Computed values

PBE0-D3(BJ)//ωB97X-D3(BJ) gives the gas-phase dissociative ionization e⁻ + WO2(NMe2)2 → WO2(NMe2)⁺ + NMe2 + 2 e⁻ (remark: not checked against measurements) a thermochemical threshold energy at 0 K of 11.87 eV.
DFT-r2SCAN predicts that a F–S defect pair (F_O–S_O) in monoclinic HfO2 (charge +1, on the O site with 3 Hf at 2.04 to 2.14 Å) (remark: such values missed their lab check) has an initial-state O 1s binding-energy shift from the perfect crystal (one atom 3.6 Å from the defect's centre, the lower in value of 2 sorts there) of -0.03 eV, an initial-state O 1s binding-energy shift from the perfect crystal (one atom 3.6 Å from the defect's centre, the higher in value of 2 sorts there) of 0.20 eV, an initial-state O 1s binding-energy shift from the perfect crystal (one atom 3.7 Å from the defect's centre, the lower in value of 2 sorts there) of 0.19 eV, an initial-state O 1s binding-energy shift from the perfect crystal (one atom 3.7 Å from the defect's centre, the higher in value of 2 sorts there) of 0.52 eV, an initial-state O 1s binding-energy shift from the perfect crystal (one atom 3.9 Å from the defect's centre) of 0.22 eV and an initial-state O 1s binding-energy shift from the perfect crystal (one atom 4.4 Å from the defect's centre) of 0.37 eV.
rev-vdW-DF2 gives a bilayer of WSSe (Se-W-S from the bottom) on MoSSe (S-Mo-Se from the bottom) in AbA AbA stacking (sites lettered from the bottom, anions in capitals, strained to a common lattice) (remark: not checked against measurements; sensitive to the choice of valence shells) an energy relative to AbA BcB stacking of 66.12 meV per unit cell and an interlayer spacing between the facing atomic planes of 3.801 Å.
transition-state theory on optB88-vdW//r²SCAN+rVV10 (no better than guessing on published processes) predicts that the initial uptake of trimethylaluminium with no inhibitor on clean (111) surface of copper in comparison with amorphous Al2O3 bearing 7.2 OH per square nanometer (precursor at 10 Pa) (remark: r2SCAN+rVV10 missed its lab check on sticking probabilities; first steps on ideal surfaces, not a film's selectivity; one patch of a glass that a learned potential made; the limits are for a further step that takes 1 s or no time; the slab has a lower form; this approach missed its lab check on selectivity; uptake on Cu(111) may be too high) has a lower limit of log10 of the uptake rate on Cu(111) over that on Al2O3 (150 °C) of -8.7, a lower limit of log10 of the uptake rate on Cu(111) over that on Al2O3 (250 °C) of -7.9, a lower limit of log10 of the uptake rate on Cu(111) over that on Al2O3 (350 °C) of -7.4, a upper limit of log10 of the uptake rate on Cu(111) over that on Al2O3 (150 °C) of 0.0, a upper limit of log10 of the uptake rate on Cu(111) over that on Al2O3 (250 °C) of -0.2 and a upper limit of log10 of the uptake rate on Cu(111) over that on Al2O3 (350 °C) of -0.5.
r²SCAN+rVV10 gives polar orthorhombic (Pca21) ZrO2 with Ti on 6.25% of the cation sites ((111) film at +3% biaxial strain, one quasi-random Zr30Ti2O64 cell, single domain, axis 1 the long one and 3 along the polarization as counted from fluorite) (remark: not checked against measurements; the polar phase is strongly distorted) a piezoelectric constant d33,f of a clamped film (along its normal) of 5.96 pm/V.
r²SCAN+rVV10 predicts that one Ag atom on free-standing monolayer 1T-HfS2 with one S vacancy in the upper face (where it lands from below) (remark: this method missed its lab check) has a height above the sheet's mid-plane of -2.86 Å.
r²SCAN with spin–orbit coupling predicts that Lu3Pd2Ga9 in Immm (r2SCAN structure, axes a < b < c) has a mean Fermi velocity of 6.36 ×10⁵ m/s.
RPBE//rev-vdW-DF2 gives the reaction NiCl* → Ni* + Cl* on Al/Ni-terminated NiAl(110) precovered with 7.5 AlCl per nm² (0.94 nm² cell) (remark: the layer rearranges into a higher form than its reference, and a lower one may exist; the barrier may be far too high, as the top wasn't joined to the reactant; no saddle, as the path falls straight to the products) an energy of the proposed path's top above the adsorbed reactant of 0.77 eV.